Calculated properties

Crystal & Symmetry & Functional & Heat of formation [eV atom⁻¹] \\
\hline
Sn₆Te₄Se & No. 5 & PBEsol & -0.18 \\